First-principles data

1. InN (P63/mmc): r²SCAN formation energy 0.01 eV per atom [expt.: InN (wurtzite, P63mc): formation enthalpy -4.6 kcal/mol, or -0.0997 eV/atom (298 K)]
2. CaMnN2 (Fdd2): r²SCAN shear modulus 59 GPa, Young's modulus 151 GPa
3. strontium niobium vanadium oxide SrNbVO₆ (#18): r²SCAN volume 13.8 Å³ per atom
4. titanium vanadium oxide Ti₂VO₅ (#15): r2SCAN+U shear modulus 86 GPa, Young's modulus 223 GPa
5. GeSi₂N₄ (#164): r²SCAN formation energy -0.79 eV per atom
6. cobalt platinum silicide CoPtSi (#62): r²SCAN net magnetic moment 0.00 μB per atom
7. intermetallic ScTi₄Mn₂ (#139): r²SCAN density 4.70 g/cm³, energy above competing phases 49 meV/atom, cohesive energy 4.20 eV/atom, states at Fermi level 0.70 per eV per atom
8. hafnium tungsten oxide HfWO₄ (#14): r²SCAN formation energy -2.93 eV per atom